When VTaO<sub>5</sub> (space group Pm) is calculated with DFT-PBEsol, the mean bond length between the V site and its 6 nearest neighbours is 1.906 angstrom. When W3VS2Se6 (space group Pm) is calculated with PBE+D3(BJ), the mean bond length between the V site and its 6 nearest neighbours is 2.424 angstrom. We ran PBE+D3(BJ) on Pt<sub>3</sub>VSe<sub>8</sub> (space group P2/m) and found that its mean bond length between the V site and its 6 nearest neighbours is 2.526 angstrom.